Simulation summary

When substitutional Zr on the Sn site in chalcopyrite zinc tin arsenide (1 in 8) is calculated with HSE06 (remark: doubtful: it includes the strain energy of another functional's geometry), the ΔE_sub is -0.6 eV.
We ran r2SCAN on Ru3Co7Cu4 in #156 and found that its near-Fermi-level density of states (DOS, window half-width ≈ 0.4 eV) is 0.779 states/eV per atom, its spin polarization ratio near the Fermi energy is -32.43 % and its largest atomic spin magnetic moment is 1.944 μB.